Calculated properties

RPBE//r²SCAN+rVV10 predicts that the etch step (*Si)2(*SiF)Si• + HBr(g) → (*Si)2(*SiF)SiBr + H(g) (the dangling bond taking Br from HBr) on F-terminated Si(100)-(2×1), one F per dimer atom (surface area of 1.18 nm² per cell) (remark: not checked against measurements) has an energy of adsorption before the reaction step (negative if bound) of 0.12 eV, an E<sub>rxn</sub>, isolated reactants to isolated products of 0.62 eV, an energy of the adsorbed products relative to the separated reactants, before desorption of 0.66 eV and an E<sub>des</sub> of the gaseous product of -0.04 eV.
r²SCAN+rVV10 gives the etch step (*O)SiF3 + COF2(g) → *OCOF + SiF4(g) (COF2 breaking the last Si-O back bond; once the site has reacted with 2 HF) on α-cristobalite SiO2(101) with 4.9 single silanols per nm² (1.63 nm² cell) (remark: not checked against measurements) an energy change on adsorption of the intact reactant (negative if bound) of -0.40 eV, an E(separated products) − E(separated reactants) of -0.31 eV, a net energy change from separated reactants to separated products at the best site located of -0.40 eV, a reaction energy ΔE<sub>r</sub> (free reactants to adsorbed products, desorption excluded) of -0.58 eV and a desorption energy of the gas-phase product of 0.26 eV.